DFT results

Task: estimate the r2SCAN with HSE06's shift result for amorphous TiNbO<sub>x</sub> (Ti:Nb = 85:15) (remark: a learned potential made the glass).
Answer: calculated Tauc gap 3.98 eV and n(633 nm) 2.413

Q: What does r2SCAN with HSE06's shift give for amorphous Ge–Sb–Se (15 at.% Ge, 35 at.% Sb and 50 at.% Se) (remark: a learned potential made the glass; this method failed a lab check: Tauc gap, between like materials)?
A: The calculated Tauc gap is 0.884 eV.